DFT results

We ran LDA (VWN) on CaMgIn [P4/nmm] and found that its near-Fermi-level density of states (DOS, window half-width ≈ 0.2 eV) is 0.475 states/eV per atom.